DFT results

We ran HSE06 + spin-orbit coupling on valence-band holes in Ca2AlSbO6 (P2_1/c) and found that its Seebeck coefficient (1e+18 cm⁻³ doping, 900 K) is 841 uV/K, its Seebeck coefficient (1e+19 cm⁻³ doping, 900 K) is 643 uV/K, its Seebeck coefficient (1e+20 cm⁻³ doping, 900 K) is 445 uV/K and its Seebeck coefficient (1e+21 cm⁻³ doping, 900 K) is 251 uV/K.
We ran r²SCAN+U on Ag2NiMnO4 (P2/m) (at 300 K) and found that its a-axis lattice thermal conductivity of a single 100 nm grain is 12 W/(m K), its phonon thermal conductivity in the b direction inside one 100 nm grain is 18 W/(m K) and its c-axis lattice thermal conductivity of a single 100 nm grain is 12 W/(m K).
When RbTlO2 (R-3m) is calculated with DFT (r2SCAN), the Rb-projected mean phonon frequency is 100 cm-1, the Tl-projected mean phonon frequency is 105 cm-1 and the O-projected mean phonon frequency is 318 cm-1.
When cuspidine-type La4Ga2O9 is calculated with DFT (r2SCAN), the maximum phonon frequency is 773 cm-1, the maximum ωLO(Γ) is 772 cm-1, the first moment of the normalized phonon density of states is 299 cm-1, the Debye temperature ΘD based on the mean phonon frequency ⟨ω⟩ is 574 K, the width of the largest phonon bandgap is 75 cm-1 and the E_ZPE is 55.6 meV per atom.